DFT (r2SCAN) gives a Zn atom (bonded to 5 O; 2.37 Å from the defect) at interstitial H (charge +1; as a hydroxyl; nearest metals Zn at 2.3 Å, Zn at 2.4 Å, In at 2.5 Å, Ga at 2.7 Å and Ga at 3.4 Å) in amorphous InGaZnO<sub>4</sub> with a low mass density of 5.53 g cm⁻³ (remark: such values missed their lab check; a learned potential made the glass) a C_Q (e²qQ/h) of ⁶⁷Zn of 13.9 MHz and an EFG asymmetry parameter η of 0.44.